Simulation summary

Crystal	Symmetry	System	Theory	Remark	Result
Bi$_{5}$Au$_{3}$Sb	P31m	neutral vacancy on the Bi sublattice (12-fold site), 27-atom supercell, referenced to the pure elements	SevenNet-l3i5 (machine-learned potential)	-	E$_{form}$ 0.3 eV
Sn$_{3}$AlCu$_{12}$	P$\bar{6}$m2	-	LDA	-	density of states within about 0.4 eV of the Fermi energy 0.293 states/eV per atom
Al$_{2}$Ga$_{3}$P$_{2}$As$_{3}$	Cm	neutral vacancy on the P sublattice (site 2 of 2), 30-atom supercell, referenced to the pure elements	PBEsol	-	E$_{form}$ 3.4 eV
Pt$_{8}$Mn	I4/mmm	Pt-site Ni (next to 1 Mn and 11 Pt), on 1 of 24 sublattice sites	PBEsol	doubtful	net magnetic moment of the simulation cell (spin only) 13.49 μ_B
CoCrP	Pnma	P-site Se, on 1 of 8 sublattice sites	PBEsol	-	density of states within about 0.4 eV of the Fermi energy 0.968 states/eV per atom; spin polarization around the Fermi energy 31.90 %; net magnetic moment of the simulation cell (spin only) 15.02 μ_B; largest local magnetic moment (spin contribution) 1.679 μ_B
RbLi2F3	I4/mmm	(100) surface, 5.8 Å film	WC	-	E$_{vac}$ − E$_{CBM}$ 0.3 eV
CdPb$_{2}$I$_{6}$	P$\bar{3}$1m	-	PET-OMAD-S+D3(BJ) (machine-learned potential)	-	atomic volume 36 Å^3/atom
V$_{2}$TaN	C2/m	(001) surface plane, thickness t = 11.2 Å	HSE06	doubtful	largest local magnetic moment (spin contribution) 2.404 μ_B